LaCuAl3(100) surface (I4mm, tetragonal), d_slab = 10.6 Å
functional: WC
remark: doubtful: it includes the strain energy of another functional's geometry
surface energy γ: 1.41 J/m^2